{"compound": "wurtzite-phase Al0.67Sc0.33N (0001) layer between two grounded Ti-terminated TiN (111) contacts", "system": "8 cation planes thick, ordered alloy with zigzag chains of the rarer cation, rock-salt TiN strained to fit the film, abrupt single-domain model, polarized from bottom to top, with one added H atom in the top electrode, one per 55 Å², neutral cell", "method": "r²SCAN+rVV10", "remark": "not checked against measurements; the electrode is strained by up to 5.6%", "incorporation energy of the added H relative to H2 at 0 K, uncorrected [eV]": 2.80, "electrons transferred from defect to bottom-electrode atoms (Bader)": -0.04, "number of electrons donated by the defect to the top electrode's own atoms (Bader analysis)": -0.35, "Bader charge of the added H [e]": -0.35, "depth of the added H past the electrode's first metal plane [Å]": 1.88}